r2SCAN+rVV10 predicts that the band of the O-H stretch of OH bonded to Si (one mode per cell) at the reacting site after the step Sn-O-H* + HfCl4 → Sn-O-HfCl3* + HCl (earlier: SnCl4 binds at O-H and loses Cl as HCl, then H2O replaces the grafted group's Cl with OH, releasing HCl (three times)) on alpha-cristobalite SiO2 (101) surface carrying 4.9 × 10¹⁴ single silanols/cm² (1.6 nm² supercell) (remark: the product may have lower forms) has a mean bond distance of the stretching bonds of 0.962 Å and a Cartesian harmonic force constant k coupling the two atoms along their bond of 49.9 eV/Å².